formula & space group & method & modulus of rigidity (G) [GPa] & modulus of elasticity [GPa] & measured \\
\hline
In3SnGeSbAs2 & R3m & r2SCAN & 28 & 71 & - \\
TaFe3 & I-42d & r2SCAN & 106 & 268 & - \\
MoPd5Te & P4/mmm & r2SCAN & 42 & 115 & - \\
Co2NiIn7 & I4/mmm & r2SCAN & 45 & 115 & - \\
NaRuAlH6 & F-43m & r2SCAN & 60 & 144 & - \\
MoGe2P6 & P-1 & r2SCAN+rVV10 & 87 & 212 & - \\
ZnBe3Se4 & P-43m & r2SCAN & 47 & 117 & - \\
CuV8O20 & Amm2 & r2SCAN & 30 & 79 & - \\
La2TiO5 & Cmc21 & r2SCAN & 40 & 104 & - \\
TiTa2FeCoGeC3 & P4mm & r2SCAN & 133 & 334 & - \\
YTi2O5 & Pmn21 & r2SCAN+U & 51 & 131 & - \\
ZrWO2N2 & P21 & r2SCAN & 96 & 250 & - \\
Ca2SiO4 & I-42d & r2SCAN & 38 & 100 & Ca2SiO4 (phase not stated): Young's modulus 140 GPa \\
Ni4Si3B & Pm & r2SCAN & 90 & 233 & - \\
VCr2B4 & Immm & r2SCAN & 222 & 502 & - \\
NiFe2O4 & C2/m & r2SCAN+U & 79 & 208 & NiFe2O4 (Fd-3m): shear modulus 73.4 GPa (polycrystal, 298 K), Young's modulus 180 GPa \\
Ti6S & Cmcm & r2SCAN & 40 & 109 & - \\
Tb4CoCd & F-43m & r2SCAN & 26 & 69 & - \\
Ti2Al2C3O & P-3m1 & r2SCAN & 74 & 199 & - \\
TaMoMn4 & P63mc & r2SCAN & 107 & 245 & - \\
Mn4Co8Ge3P & I4/mmm & r2SCAN & 106 & 273 & - \\
hexagonal MnNiGa & P63/mmc & r2SCAN & 67 & 174 & - \\
Be4SiO3N2 & I-4m2 & r2SCAN & 174 & 416 & - \\
Tl2BeSnTe4 & I-42m & r2SCAN+rVV10 & 15 & 39 & - \\